Computed values

- Si substituting for Al at the coincidence interface of Al3Sc(111) with Ti(0001), one solute atom per 0.87 nm², matched at 1:4 surface cells, rotated by 0°, Ti strained by -1.6% and -1.6%: RPBE (remark: not checked against measurements; an idealized interface, with no sites tried inside the Ti; a lower structure may exist; a lower, rearranged form isn't counted) ΔE<sub>seg</sub> for the lowest-energy segregation site, bulk Al<sub>3</sub>Sc substitutional reference (negative = attractive) -0.44 eV
- reaction Cu(dmap)* → Cu* + dmap* on Al-terminated θ-CuAl2(001), dmap: 1-dimethylamino-2-propoxide: rev-vdW-DF2 (remark: this method puts whole depositions too far uphill; the surface itself rearranges) ΔE<sub>r</sub> (each adsorbed species calculated separately) -0.16 eV